Calculated properties

r2SCAN meta-GGA gives the complex formed by the H interstitial and S incorporated on the O sublattice (Hᵢ–S_{O}) in baddeleyite-type HfO₂ (charge +1, at a 3-fold site of O, C1 symmetry, local vibrational mode: the 2nd highest of 2, a bend or wag of H across its bond to O) a Δω_harm (¹⁶O → ¹⁸O at an O site 0.97 Å from the defect H) of -3.8 cm⁻¹.
r2SCAN meta-GGA predicts that the complex formed by interstitial C and B incorporated on the C sublattice (Cᵢ–B_{C}) in 4H-SiC (4H polytype, charge -1, Cs symmetry, local vibrational mode: the 3rd highest of 3 found about its light atoms, in a phonon gap) (remark: its lab check passed, but had no case like this) has a harmonic isotope shift ν(¹³C) − ν(¹²C) for substitution of the defect C atom of -6.4 cm⁻¹.